crystal  symmetry  case  theory  nearest-neighbor distance of Mg in bulk, q = -1 [Å]  Löwdin partial charge of Mg in the bulk for the -1 charge state [e]
hexagonal gallium nitride (GaN)  P63mc  Mg replacing Ga at an edge-type threading dislocation with an a-type Burgers vector, Burgers vector 1/3⟨11-20⟩, line along [0001], glide plane (1-100), core structure: 8 ring, one defect per 10.4 Å of line  r2SCAN  2.04  1.64